Computed values

Bi₆Sr₄O₁₉ in I23 was studied in hybrid DFT (HSE06), where its theoretical lowest direct bandgap equals 1.81 eV, its theoretical E_g^SOC equals 1.85 eV, its mass density equals 6.89 g/cm3 and its E_compound − E_competing phases equals 71 meV/atom.
LuAgCs₂Cl₆ in Fm3̄m was studied in r2SCAN+rVV10, where its net magnetic moment μ equals 0.00 μB per atom.
Within r2SCAN+rVV10, CdHSF in Pmn21 is found to have a net magnetic moment μ of 0.00 μB per atom.
Within hybrid DFT (HSE06), Ga₅Tl₃O₁₂ in P2₁ is found to have a theoretical bandgap energy of 1.94 eV.
Within DFT (r2SCAN), the (010) surface of Ni3Sn in Pmmn (no spin) is found to have an E_vac − E_F of 4.79 eV.
Within r2SCAN+rVV10, SnGe₂S₆ (0 0 1) in Fdd2 is found to have a surface energy γ of 0.33 J/m2.
Within the RPA on the volume (on r2SCAN's orbitals), Au₂Ta₃C₂ in R3̄m is found to have a RPA atomic volume of 14.11 Å³ per atom.
IrY₁₄Li₂O₁₄I₁₈Cl in P1̄ was studied in DFT (r2SCAN), where its elastic shear modulus equals 21 GPa and its Young's modulus equals 50 GPa.